With GGA-PBE, we obtain for AlInSc2O6 (Cm) (remark: doubtful: the cell and its end members may not have kept one structure) a mixing energy relative to InScO3 and AlScO3 in the C2/m structure of 82.28 meV per atom.

Calculations on the barium strontium lead oxide BaSr2PbO (P4/mmm, No. 123) with HSEsol yield a calculated band-gap energy of 0.00 eV.

With SevenNet-0 (machine-learned potential), we obtain for the (101) face of intermetallic RuNi (P4/mmm, No. 123) (6.4-Å-thick slab) a specific surface energy of 1.97 J/m2.

With GGA-PBE, we obtain for ordered Sc0.625Al0.125In0.25N (P2, No. 3) (remark: doubtful: it includes the strain energy of another functional's geometry) a ΔHf of -1.24 eV atom⁻¹.

Calculations on Mo3ReS5TeSe2 (Pm, No. 6) with PET-MAD-S 1.6 (machine-learned potential) (remark: doubtful: it includes the strain energy of another functional's geometry) yield a mixing energy relative to Mo3ReS5Se3 and Mo3ReS5Te3 in the Pm structure of 1.281 meV per atom.

Calculations on a substitutional magnesium impurity at the titanium site (Mg_Ti) in Ti2PbC MAX phase (1 out of 16) with LDA (remark: doubtful: it includes the strain energy of another functional's geometry) yield a substitutional energy of 1.80 eV.

With PBE+D3(BJ), we obtain for the (010) face of ordered Ge0.5Si0.5O2 (Cmmm, No. 65) (12.3-Å-thick slab) an E_vac − E_VBM of 7.75 eV.

With LDA, we obtain for a neutral vanadium vacancy defect (Va_V) in vanadium tungsten nitride VW2N3 (R32, No. 155) (24-atom cell, chemical potentials of the pure elements) a ΔEf of 0.71 eV.

With r²SCAN, we obtain for the (100) face of orthorhombic WP (8.5-Å-thick slab) a vacuum work function of 5.00 eV.

Calculations on a neutral cadmium vacancy defect (v_Cd) (site 6 of 6) in Cd3SSe2 (Cm, No. 8) (36-atom cell, chemical potentials of the pure elements) with GGA-PBEsol (remark: doubtful) yield a ΔEf of 3.57 eV.

Calculations on the (010) surface of LiB2C4 (Amm2) (3.9 Å film) with PBEsol+D3 (remark: doubtful: it includes the strain energy of another functional's geometry) yield a specific surface energy of 4.15 J/m2.

Calculations on a neutral indium vacancy defect (v_In) in ordered Sc0.75In0.25N (I4/mmm, No. 139) (32-atom cell, chemical potentials of the pure elements) with r²SCAN yield a ΔEf of 5.12 eV.

With GGA-PBEsol, we obtain for Ga6P5N (Cm, No. 8) a bulk modulus B of 85 GPa.

Calculations on a substitutional phosphorus impurity at the selenium site (P_Se) (next to 3 Cu and 1 Zn) in copper zinc selenide CuZnSe2 (R3m, No. 160) (25% P-doped) with GGA-PBEsol yield a N(E) within ~0.4 eV of EF of 0.528 states/eV per atom.

With GGA-PBEsol, we obtain for intermetallic HfRu (Cmmm, No. 65) (at a (110) biaxial strain of -2%) a N(E) within ~0.4 eV of EF of 0.250 states/eV per atom.

With LDA, we obtain for Mo3Si5C8 (P3m1, No. 156) a N(E) within ~0.4 eV of EF of 0.397 states/eV per atom.